First-principles data

- AgTi [P4/nmm, #129], (100) facet, 7.1 Å film: DFT-LDA near-Fermi-level density of states (DOS, window half-width ≈ 0.2 eV) 0.906 states/eV per atom
- TiHfCSi [Pmn2₁, #31], (100) facet, 7.6 Å film: r²SCAN near-Fermi-level density of states (DOS, window half-width ≈ 0.2 eV) 0.394 states/eV per atom
- VMoS₂Se₂ [P3m1, #156], neutral sulfur vacancy (next to 3 Mo), 24-atom cell: PBE+D3(BJ) near-Fermi-level density of states (DOS, window half-width ≈ 0.4 eV) 0.357 states/eV per atom, degree of spin polarisation around EF -16.54 %, cell spin magnetic moment 3.271 μB, largest on-site spin moment 0.732 μB
- TaC [P6₃mc, #186], nitrogen on the carbon site (site 1 of 2), 1 in 16: PET-OMat-S (machine-learned potential) energy of substitution -1.59 eV
- AlMg₄Sb [R3̄m, #166], (112̄0) facet, 9.4 Å film: GGA-PBEsol (remark: doubtful) near-Fermi-level density of states (DOS, window half-width ≈ 0.2 eV) 0.150 states/eV per atom
- Zn₃MgS₃Se [Amm2, #38]: GGA-PBE volume per atom 21.7 Å³/atom
- CaKCO₃F [P6̄m2, #187], (112̄0) facet, 10.3 Å film: GGA-PBE ionization potential (IP) 5.67 eV
- GaIn₄As₅ [R3m, #160], neutral indium vacancy (site 2 of 4), 30-atom cell, from the pure elements: WC (remark: doubtful: it includes the strain energy of another functional's geometry) E_form 2.80 eV
- Ge3C [R3m], (11-20) surface, 7.1 Å film: GGA-PBE near-Fermi-level density of states (DOS, window half-width ≈ 0.2 eV) 0.249 states/eV per atom
- GaAl2Sb3 [Cm]: GGA-PBEsol calculated width of the largest electronic gap close to EF 0.756 eV, calculated gap between the highest occupied and lowest unoccupied levels 0.756 eV
- Cd5STe4 [R3m], (11-20) surface, 4.5 Å film: GGA-PBE ionization potential (IP) 5.06 eV
- Al₁₀MoW [P312, #149], neutral aluminum vacancy (site 4 of 5), 36-atom cell: GGA-PBEsol average outward breathing displacement of the defect's nearest neighbours -0.025 Å, largest displacement of a host atom 0.137 Å
- AlZnScO₄ [R3m, #160], copper on the zinc site, under -3% of biaxial strain in the (0001) plane (on the ordered crystal's own axes), 1 in 4: GGA-PBE cell spin magnetic moment 1 μB, largest on-site spin moment 0.579 μB
- PbTh [R3̄m, #166], (112̄0) facet, 8.7 Å film: r²SCAN+SOC (remark: doubtful: it includes the strain energy of another functional's geometry) E_surf 0.93 J/m2
- CuO [P6₃mc, #186], gallium on the copper site, 5.56% Ga: DFT-LDA a-axis lattice constant 3.056 Å, unit-cell parameter c 5.284 Å, avg. dopant–NN distance (4 neighbors) 1.851 Å, relative change in mean atomic volume 0.758 %
- Janus PtSSe [P3m1], neutral Cu interstitial, 27-atom cell: PBE+D3(BJ) largest displacement of a host atom 0.217 Å